DFT results

formula  case  theory  remark  workfunction [eV]
tantalum(IV) selenide  nanosheet, bilayer, parallel stacking, Se above a hollow site  PBE+D3(BJ)  -  5.39
PtNiSe2  nanosheet, bilayer, 0° twist, Se atop Ni  optB88-vdW  doubtful  5.13
CrPCl  sheet, two layers, turned 180°, P over P  DFT-LDA  doubtful  6.30
iridium dioxide  nanosheet, bilayer, parallel stacking, O above subsurface O  rev-vdW-DF2  -  6.66
tantalum(IV) sulfide  nanosheet, bilayer, 0° twist, S atop Ta  r2SCAN+D3(BJ)  -  5.12
GeSc2Se2Te2  sheet, two layers, parallel, Se over Ge  rev-vdW-DF2  doubtful  5.41
indium zinc sulfide  nanosheet, bilayer, parallel stacking, S over S  DFT-LDA  doubtful  7.08
InGaO2  sheet, two layers, turned 180°, O over In  PBE+D3(BJ)  doubtful  7.01
C  sheet, two layers, parallel, C over C  r2SCAN meta-GGA  doubtful  4.32
cobalt ditelluride  nanosheet, bilayer, 0° twist, Te atop Co  rev-vdW-DF2  -  5.07
CdSiSeTe2  nanosheet, 2L, θ = 180°, Te atop Te  DFT (PBEsol)  doubtful  4.47
Cd2PCl  nanosheet  PBE+D3  doubtful  4.52
niobium disulphide  nanosheet, 2L, θ = 180°, S atop S  vdW-DF-cx  -  6.20
GaCBr  nanosheet, 180°-twisted bilayer, Br-on-Ga stacking  PBE+D3(BJ)+SOC  -  5.50
InAlO3  sheet, two layers, turned 180°, O over a deeper O  optB88-vdW  doubtful  8.24
GeSb2S4  nanosheet, 180°-twisted bilayer, S-on-Ge stacking  rev-vdW-DF2  doubtful  6.19